Q: What does MACE-MPA-0 (machine-learned potential) give for TiHfN2 (space group #156)?
A: The bulk modulus is 263 GPa.

Q: What does PET-MAD-S 1.6 (machine-learned potential) give for GeSnO4 (space group #65)?
A: The bulk modulus is 222 GPa.

Task: estimate the MACE-MPA-0+D3(BJ) (machine-learned potential) result for Ga2BiN3 (space group #156).
Answer: bulk modulus 133 GPa

Q: What does SevenNet-0 (machine-learned potential) give for Al8C3Ge3 (space group #12) (remark: doubtful: it relaxed to a cell whose proportions differ from the given one's by over 8%)?
A: The bulk modulus is 77 GPa.

Task: estimate the PBEsol result for Nb3W (space group #123) (on the lattice of WMo3).
Answer: bulk modulus 303 GPa

Q: What does MACE-MPA-0 (machine-learned potential) give for Fe2Ba3O5S (space group #123)?
A: The bulk modulus is 77 GPa.

Task: estimate the MACE-MPA-0 (machine-learned potential) result for Ta3TiVC5 (space group I4mm).
Answer: bulk modulus 331 GPa

Task: estimate the PET-OMAD-S (machine-learned potential) result for Ru3MoTi2Si3 (space group #38).
Answer: bulk modulus 215 GPa